an O vacancy with added 2 H near the interface of amorphous SiO2 on amorphous InGaZnO4, 5.6 Å into the amorphous SiO2 from interface 1 by TASK (remark: one site in one model; a metastable level in HSE06; the same calculation in HSE06 missed its lab check) -> thermodynamic transition level ε(+1/0) relative to the valence band maximum of amorphous InGaZnO<sub>4</sub> 2.28 eV